We ran PBEsol on HSE06 geometries on interstitial Pt in 4H-SiC (P63mc) (4H polytype, charge -1, spin 1/2, about C1 symmetry, nucleus: Si with 2 C at 1.81 to 1.85 Å, 1 Pt at 2.13 Å and 2 Si at 2.54 to 2.57 Å, with the most spin) (remark: the isotropic part lacks core polarization) and found that its isotropic ²⁹Si hyperfine parameter A_iso is -279 MHz and its axial component b of the ²⁹Si hyperfine tensor (A∥ = a + 2b) is -35.3 MHz.